DFT results

wurtzite-type Al0.75Sc0.25N containing Hf at 6.25% of cation sites and charge-balancing cation vacancies at 2.08% of cation sites, (0001) film at 0% biaxial strain, one quasi-random Al32Sc12Hf3N48 cell by r²SCAN+rVV10 → mean wurtzite u value 0.4039
wurtzite Zn0.67Mg0.33O with 2.08% of the anions replaced by Se, stress-free, one quasi-random Zn32Mg16O47Se cell by r²SCAN+rVV10 → mean wurtzite u value 0.3834